Ag2SiP2 (I-42d) was studied in r2SCAN meta-GGA, where its rms displacement along one axis at 0 K (Ag) equals 0.051 Å, its rms displacement along one axis at 0 K (Si) equals 0.048 Å and its rms displacement along one axis at 0 K (P) equals 0.049 Å.
Within r2SCAN+rVV10, KNdGeS4 (P21) is found to have a rms displacement along one axis at 0 K (K) of 0.070 Å, a rms displacement along one axis at 0 K (Nd) of 0.039 Å, a rms displacement along one axis at 0 K (Ge) of 0.043 Å and a rms displacement along one axis at 0 K (S) of 0.056 Å.
CuBSe2 (C2/m) was studied in r2SCAN meta-GGA, where its rms displacement along one axis at 0 K (Cu) equals 0.054 Å, its rms displacement along one axis at 0 K (B) equals 0.059 Å and its rms displacement along one axis at 0 K (Se) equals 0.043 Å.
cobalt platinum oxide (Co2Pt2O7) (Fd-3m) was studied in r2SCAN+U, where its rms displacement along one axis at 0 K (Co) equals 0.042 Å, its rms displacement along one axis at 0 K (Pt) equals 0.024 Å and its rms displacement along one axis at 0 K (O) equals 0.054 Å.
Within r2SCAN meta-GGA, CaNb2O3(PO4)2 (C2/c) is found to have a rms displacement along one axis at 0 K (Ca) of 0.050 Å, a rms displacement along one axis at 0 K (Nb) of 0.033 Å, a rms displacement along one axis at 0 K (P) of 0.039 Å and a rms displacement along one axis at 0 K (O) of 0.060 Å.
calcium niobium oxide (CaNb2O4) (Pbcm) was studied in r2SCAN meta-GGA, where its rms displacement along one axis at 0 K (Ca) equals 0.046 Å, its rms displacement along one axis at 0 K (Nb) equals 0.028 Å and its rms displacement along one axis at 0 K (O) equals 0.050 Å.
hafnium nickel silicide (Hf3Ni2Si3) (Cmcm) was studied in r2SCAN meta-GGA, where its rms displacement along one axis at 0 K (Hf) equals 0.029 Å, its rms displacement along one axis at 0 K (Ni) equals 0.041 Å and its rms displacement along one axis at 0 K (Si) equals 0.045 Å.
Mg7Si8O22(O2) (C2/m) was studied in r2SCAN meta-GGA, where its rms displacement along one axis at 0 K (Mg) equals 0.051 Å, its rms displacement along one axis at 0 K (Si) equals 0.040 Å and its rms displacement along one axis at 0 K (O) equals 0.056 Å.
L10-ordered MnGa was studied in r2SCAN meta-GGA, where its rms displacement along one axis at 0 K (Mn) equals 0.044 Å and its rms displacement along one axis at 0 K (Ga) equals 0.041 Å.
Within r2SCAN meta-GGA, beta-WB (Cmcm) is found to have a rms displacement along one axis at 0 K (W) of 0.025 Å and a rms displacement along one axis at 0 K (B) of 0.054 Å.
yttrium platinum germanide (YPtGe) (Pnma) was studied in r2SCAN meta-GGA, where its rms displacement along one axis at 0 K (Y) equals 0.039 Å, its rms displacement along one axis at 0 K (Pt) equals 0.032 Å and its rms displacement along one axis at 0 K (Ge) equals 0.040 Å.
Within r2SCAN meta-GGA, ZnGa2GeN4 (I-42m) is found to have a rms displacement along one axis at 0 K (Zn) of 0.039 Å, a rms displacement along one axis at 0 K (Ga) of 0.035 Å, a rms displacement along one axis at 0 K (Ge) of 0.032 Å and a rms displacement along one axis at 0 K (N) of 0.048 Å.
chromium vanadium oxide (CrVO3) (R-3) was studied in r2SCAN+U, where its rms displacement along one axis at 0 K (Cr) equals 0.035 Å, its rms displacement along one axis at 0 K (V) equals 0.036 Å and its rms displacement along one axis at 0 K (O) equals 0.050 Å.
Within r2SCAN+U, orthorhombic CrVO4 (Cmcm) is found to have a rms displacement along one axis at 0 K (Cr) of 0.037 Å, a rms displacement along one axis at 0 K (V) of 0.036 Å and a rms displacement along one axis at 0 K (O) of 0.055 Å.
Within r2SCAN+rVV10, copper molybdenum selenide (Cu2MoSe4) (I-42m) is found to have a rms displacement along one axis at 0 K (Cu) of 0.049 Å, a rms displacement along one axis at 0 K (Mo) of 0.035 Å and a rms displacement along one axis at 0 K (Se) of 0.045 Å.
sulvanite Cu3NbS4 (P-43m) was studied in r2SCAN meta-GGA, where its rms displacement along one axis at 0 K (Cu) equals 0.051 Å, its rms displacement along one axis at 0 K (Nb) equals 0.034 Å and its rms displacement along one axis at 0 K (S) equals 0.051 Å.
Within r2SCAN meta-GGA, HoAsO4 (I41/amd) is found to have a rms displacement along one axis at 0 K (Ho) of 0.029 Å, a rms displacement along one axis at 0 K (As) of 0.033 Å and a rms displacement along one axis at 0 K (O) of 0.058 Å.
Within r2SCAN meta-GGA, calcium titanium oxide (CaTi2O5) (Pmmn) is found to have a rms displacement along one axis at 0 K (Ca) of 0.050 Å, a rms displacement along one axis at 0 K (Ti) of 0.039 Å and a rms displacement along one axis at 0 K (O) of 0.058 Å.
scandium bismuth telluride (Sc4Bi3Te) (Cmmm) was studied in r2SCAN+rVV10, where its rms displacement along one axis at 0 K (Sc) equals 0.051 Å, its rms displacement along one axis at 0 K (Bi) equals 0.033 Å and its rms displacement along one axis at 0 K (Te) equals 0.038 Å.
potassium selenide (K2Se3) (Cmc21) was studied in r2SCAN+rVV10, where its rms displacement along one axis at 0 K (K) equals 0.066 Å and its rms displacement along one axis at 0 K (Se) equals 0.051 Å.
Within r2SCAN+rVV10, potassium sodium aluminum antimonide (K6Na3AlSb4) (P63/mmc) is found to have a rms displacement along one axis at 0 K (K) of 0.068 Å, a rms displacement along one axis at 0 K (Na) of 0.079 Å, a rms displacement along one axis at 0 K (Al) of 0.057 Å and a rms displacement along one axis at 0 K (Sb) of 0.046 Å.
Within r2SCAN meta-GGA, hafnium aluminum carbide (Hf5Al2C3) (R-3m) is found to have a rms displacement along one axis at 0 K (Hf) of 0.026 Å, a rms displacement along one axis at 0 K (Al) of 0.060 Å and a rms displacement along one axis at 0 K (C) of 0.050 Å.
Within r2SCAN+U, vanadium tungsten oxide (V2WO6) (P42/mnm) is found to have a rms displacement along one axis at 0 K (V) of 0.038 Å, a rms displacement along one axis at 0 K (W) of 0.027 Å and a rms displacement along one axis at 0 K (O) of 0.054 Å.
Within r2SCAN+rVV10, rubidium sodium aluminum arsenide (Rb2NaAlAs2) (Ibam) is found to have a rms displacement along one axis at 0 K (Rb) of 0.055 Å, a rms displacement along one axis at 0 K (Na) of 0.068 Å, a rms displacement along one axis at 0 K (Al) of 0.054 Å and a rms displacement along one axis at 0 K (As) of 0.046 Å.
ordered AlSb0.5As0.5 (P-4m2) was studied in r2SCAN+rVV10, where its rms displacement along one axis at 0 K (Al) equals 0.053 Å, its rms displacement along one axis at 0 K (Sb) equals 0.038 Å and its rms displacement along one axis at 0 K (As) equals 0.042 Å.
copper manganese chromium selenide (CuMnCr4Se8) (F-43m) was studied in r2SCAN meta-GGA, where its rms displacement along one axis at 0 K (Cu) equals 0.049 Å, its rms displacement along one axis at 0 K (Mn) equals 0.046 Å, its rms displacement along one axis at 0 K (Cr) equals 0.043 Å and its rms displacement along one axis at 0 K (Se) equals 0.041 Å.
zinc manganese chromium sulfide (ZnMnCrS4) (Imma) was studied in r2SCAN meta-GGA, where its rms displacement along one axis at 0 K (Zn) equals 0.046 Å, its rms displacement along one axis at 0 K (Mn) equals 0.044 Å, its rms displacement along one axis at 0 K (Cr) equals 0.042 Å and its rms displacement along one axis at 0 K (S) equals 0.050 Å.
Within r2SCAN+rVV10, RbSmS2 (R-3m) is found to have a rms displacement along one axis at 0 K (Rb) of 0.050 Å, a rms displacement along one axis at 0 K (Sm) of 0.036 Å and a rms displacement along one axis at 0 K (S) of 0.052 Å.
aluminum chromium vanadium sulfide (AlCr3VS8) (R3m) was studied in r2SCAN meta-GGA, where its rms displacement along one axis at 0 K (Al) equals 0.049 Å, its rms displacement along one axis at 0 K (Cr) equals 0.042 Å, its rms displacement along one axis at 0 K (V) equals 0.045 Å and its rms displacement along one axis at 0 K (S) equals 0.048 Å.
Within r2SCAN meta-GGA, Zr2Cu2In intermetallic (P42/mnm) is found to have a rms displacement along one axis at 0 K (Zr) of 0.037 Å, a rms displacement along one axis at 0 K (Cu) of 0.042 Å and a rms displacement along one axis at 0 K (In) of 0.037 Å.
Within r2SCAN meta-GGA, scandium titanium nitride (Sc5Ti3N8) (R-3m) is found to have a rms displacement along one axis at 0 K (Sc) of 0.037 Å, a rms displacement along one axis at 0 K (Ti) of 0.039 Å and a rms displacement along one axis at 0 K (N) of 0.050 Å.
Within r2SCAN+rVV10, Ag2CdSiSe3S (Cm) is found to have a rms displacement along one axis at 0 K (Ag) of 0.061 Å, a rms displacement along one axis at 0 K (Cd) of 0.050 Å, a rms displacement along one axis at 0 K (Si) of 0.050 Å, a rms displacement along one axis at 0 K (Se) of 0.048 Å and a rms displacement along one axis at 0 K (S) of 0.055 Å.